Simulation summary

AlGaNb2O8 (space group Cm, No. 8), +0.5% [001] uniaxial strain by r²SCAN → largest O–ligand distance in the first coordination shell 2.206 Å, average lateral strain -0.150 %
TaNb10 (space group C2/m), at 10 GPa by AM05 → calculated band-gap energy 0.00 eV
LaPdSi2 (space group Cmcm), +1.5% biaxial strain in the (001) plane by HISS+SOC → energy relative to the unstrained structure 4.933 meV atom⁻¹, average in-plane stress (σxx + σyy)/2 (tensile > 0) 2.726 GPa
ordered SrSe0.25Te0.75 (space group Cmmm, No. 65), +1.2% [100] uniaxial strain by GLLB-SC (remark: doubtful) → electron effective mass 0.38 m0
BaSr2MgTe4 (space group Cmmm, No. 65), 62% unlike-species pairs, P2/m ordering by HSE06 → mass density 4.904 g/cm³, mean distance to the closest neighbouring atom 3.204 Å
FeIr4Mg3 (space group P4/mmm, No. 123) by LDA → calculated band-gap energy 0.00 eV
PbCdSe2 (space group P4/mmm) by GGA-PBEsol → DOS within ~0.2 eV of EF 0.493 states/eV per atom
LiTaIrAl (space group F-43m, No. 216) by HSE06 → electron effective mass 0.34 m0
Sc2AuIn3 (space group P3m1, No. 156) by PET-MAD-S 1.6 (machine-learned potential) → Voigt–Reuss–Hill shear modulus 36.85 GPa, Hill Young's modulus EH 94.02 GPa, elastic tensor component C11 141.4 GPa, elastic tensor component C12 83.72 GPa, elastic tensor component C13 30.21 GPa, elastic tensor component C33 93.24 GPa
SrHfTeO6 (space group P312) by MACE-MPA-0 (machine-learned potential) → bulk elastic modulus 89 GPa
Li2MgNi3H9 (space group P-3m1, No. 164), under biaxial strain of +3% in the (0001) plane by GGA-PBEsol → DOS within ~0.4 eV of EF 0.140 states/eV per atom, energy relative to the unstrained structure 6.352 meV atom⁻¹, average in-plane stress (σxx + σyy)/2 (tensile > 0) 5.065 GPa
CdZn7O8 (space group P3m1), +2% biaxial strain in the (11-20) plane, other dimensions held by MACE-MPA-0 (machine-learned potential) → energy relative to the unstrained structure 8.398 meV atom⁻¹, average in-plane stress (σxx + σyy)/2 (tensile > 0) 4.994 GPa
VSiP (space group P4/nmm) by GGA-PBEsol → atomic volume 13.0 Å³/atom
TiGeO4 (space group I-4, No. 82), same cell size and shape as SiGeO4 by HSE06 → threshold energy for strong absorption (10 per micrometer) 6.715 eV, optical reflectivity at a wavelength of 589 nm 6.685 %, refractive index at 589 nm 1.697, imaginary part of the refractive index at 589 nm 0.000, refractive index at 193 nm 2.221, imaginary part of the refractive index at 193 nm 0.034
PN2Cl5 (space group P1) by r2SCAN+D3(BJ) → calculated band-gap energy 3.24 eV
Sc5BiSiSe3S2 (space group Cm, No. 8) by optB88-vdW (remark: doubtful: it includes the strain energy of another functional's geometry) → heat of formation -1.46 eV per atom
Ag5Cu2 (space group I4/mmm, No. 139) by r²SCAN → heat of formation 0.05 eV per atom
Nb3Ag (space group Pm-3n, No. 223) by r²SCAN → bulk elastic modulus 174 GPa
InAl3BP5 (space group R3m) by LDA → calculated band-gap energy 0.31 eV
Si6CSn4Ge (space group P1, No. 1) by PET-MAD-S 1.6 (machine-learned potential) → atomic volume 22.5 Å³/atom
SnSeO5 (space group C2/c) by BEEF-vdW (remark: doubtful) → hole eff. mass (directional harmonic avg.) 3.157 m0
LaIn3 (space group Pm-3m, No. 221) by WC → heat of formation -0.50 eV per atom; vs expt.: formation enthalpy -209 kJ/mol (AuCu3 type, 298 K, calorimetry)
K2InScI6 (space group R3) by PET-OMAD-S (machine-learned potential) → lowest optical phonon frequency at Γ (imaginary shown as negative) 16.49 1/cm
HfZrV4 (space group Cm) by r2SCAN+SOC → DOS within ~0.4 eV of EF 1.597 states/eV per atom
SrScNi2Ga2 (space group P-3m1) by rev-vdW-DF2 → calculated band-gap energy 0.00 eV
C6H6Br2N2O (space group P-1, No. 2), same cell size and shape as C6H6I2N2O by HSE06+D3 → mean distance to the closest neighbouring atom 1.267 Å, mean first-shell distance at the Br site 2.330 Å
Nb3WMo4 (space group P4/mmm) by rMS-RPBEl → atomic volume 16.4 Å³/atom
TaNiPt (space group C2/m, No. 12), external pressure of 6 GPa by r²SCAN → atomic volume 14.4 Å³/atom
C5H5I3GaN (space group P21/c, No. 14) by r2SCAN+D3(BJ) (remark: doubtful) → electron effective mass 4.62 m0
Zr4Ni5Ag3Sn4 (space group P-43m, No. 215) by PBEsol+SOC → calculated band-gap energy 0.00 eV
AuAgPd6In4 (space group P3m1, No. 156) by GGA-PBEsol → DOS within ~0.4 eV of EF 0.355 states/eV per atom
HfTiCoSi2 (space group I-4m2, No. 119) by PBEsol+DMFT → maximum dynamically screened moment of a d shell in the paramagnetic state 0.444 μB, max. d-shell μ_inst 1.648 μB, quasi-particle mass in units of the bare band mass 1.386